Compound	Space group	Case	Method	Remark	Isotropic ⁹¹Zr hyperfine coupling a [MHz]
baddeleyite (zirconium(IV) oxide)	-	pair made of germanium at the zirconium position and germanium at the zirconium position, charge +1, spin 1/2, about Ci symmetry, nucleus: Zr with 7 O at 2.02 to 2.72 Å, 2.72 Å from the atom with the most spin, mean of 2 alike	hybrid DFT (HSE06)	the isotropic part is numerically unsure by about 3 MHz; the isotropic part lacks core polarization	1.16
monoclinic hafnium(IV) oxide	P2₁/c, monoclinic	pair made of zirconium at the hafnium position and sulfur at the oxygen position, charge -1, spin 1/2, on the O site with 3 Hf at a mean 2.08 Å, about C1 symmetry, nucleus: Zr with 6 O at 2.18 to 2.28 Å and 1 S at 2.40 Å, part of the defect and with the most spin	PBEsol on HSE06 geometries	hardly checked against measurements for such a metal; much of the isotropic part may be the PAW potential's error; the isotropic part is numerically unsure by about 3 MHz; the orbital term is left out, and may be large; the isotropic part lacks core polarization	46.3